Computed values

Compound; Symmetry; Case; Method; Result
CoNiSi2; Pmn21; Zn atom occupying a Ni lattice site, 25% Zn; LDA; electronic DOS in a window of about ±0.4 eV centered on the Fermi energy 0.341 states/eV per atom
TaTi5C4Si2; P3m1; Ga substituting for Si (12-fold site), 25% Ga; PBEsol; electronic DOS in a window of about ±0.4 eV centered on the Fermi energy 0.306 states/eV per atom
TiRuIr2O8; Pmmm; neutral Ru on the Ir site (site 2 of 2), 24-atom cell; PBE; "electronic DOS in a window of about ±0.4 eV centered on the Fermi energy 0.510 states/eV per atom; spin polarization near E_F -6.26 %; largest local spin magnetic moment μ_spin 0.216 μ_B"
Ti4AlC2As; P-6m2; Ga substituting for Al, 1 in 4; PBEsol; electronic DOS in a window of about ±0.4 eV centered on the Fermi energy 0.483 states/eV per atom
KPb2; Fd-3m; neutral Pb vacancy, 24-atom cell; PBEsol; electronic DOS in a window of about ±0.4 eV centered on the Fermi energy 0.413 states/eV per atom
Si2CGe; Pmn21; P substituting for C, 25% P; PBEsol; electronic DOS in a window of about ±0.4 eV centered on the Fermi energy 0.115 states/eV per atom
Ta2V3Mn; R-3m; -; PBE; electronic DOS in a window of about ±0.4 eV centered on the Fermi energy 0.601 states/eV per atom
TaWS4; -; vanadium atom occupying a Ta lattice site in a sheet, 1 in 6; PBEsol; electronic DOS in a window of about ±0.4 eV centered on the Fermi energy 0.416 states/eV per atom
TiS; P-6m2; neutral Ti on the S site, 36-atom cell; PBEsol; electronic DOS in a window of about ±0.4 eV centered on the Fermi energy 0.479 states/eV per atom
ordered NbAs0.25P0.75; C2; -; rev-vdW-DF2; electronic DOS in a window of about ±0.4 eV centered on the Fermi energy 0.289 states/eV per atom
Fe5Ni3B4; Pm; -; LDA; "electronic DOS in a window of about ±0.4 eV centered on the Fermi energy 0.895 states/eV per atom; spin polarization near E_F -29.53 %; largest local spin magnetic moment μ_spin 1.811 μ_B"
GeSi3C3Sn; Cm; neutral Si on the Ge site, 32-atom cell; r2SCAN; electronic DOS in a window of about ±0.4 eV centered on the Fermi energy 0.066 states/eV per atom